[ωB97M-V//ωB97X-D3(BJ)] gaseous AlH3(CO), name: carbonyltrihydridoaluminium: H(1s) character of the hole left by vertical ionisation = 69 %, Al(3p) character of the hole left by vertical ionisation = 25 %, proportion of the orbital vacated on vertical ionisation lying outside the occupied shells of the free atoms = 4 %, root-mean-square orbital radius r_rms of the electron removed by vertical ionization = 1.7 Å
[ωB97M-V//ωB97X-D3(BJ)] gaseous LaHCl2, name: dichlorohydridolanthanum: H(1s) character of the hole left by vertical ionisation = 64 %, La(5d) character of the hole left by vertical ionisation = 16 %, La(6s) character of the hole left by vertical ionisation = 8 %, Cl(3p) character of the hole left by vertical ionisation = 6 %, proportion of the orbital vacated on vertical ionisation lying outside the occupied shells of the free atoms = 4 %, root-mean-square orbital radius r_rms of the electron removed by vertical ionization = 1.5 Å
[ωB97M-V//ωB97X-D3(BJ)] gaseous AgH, name: silver monohydride: H(1s) character of the hole left by vertical ionisation = 45 %, Ag(5s) character of the hole left by vertical ionisation = 37 %, Ag(4d) character of the hole left by vertical ionisation = 14 %, root-mean-square orbital radius r_rms of the electron removed by vertical ionization = 1.5 Å
[ωB97M-V//ωB97X-D3(BJ)] gaseous YH2(NH2), name: amidodihydridoyttrium: H(1s) character of the hole left by vertical ionisation = 79 %, Y(4d) character of the hole left by vertical ionisation = 14 %, proportion of the orbital vacated on vertical ionisation lying outside the occupied shells of the free atoms = 6 %, root-mean-square orbital radius r_rms of the electron removed by vertical ionization = 2.0 Å
[ωB97M-V//ωB97X-D3(BJ)] gaseous CdH2, name: cadmium dihydride: H(1s) character of the hole left by vertical ionisation = 95 %, proportion of the orbital vacated on vertical ionisation lying outside the occupied shells of the free atoms = 4 %, root-mean-square orbital radius r_rms of the electron removed by vertical ionization = 1.9 Å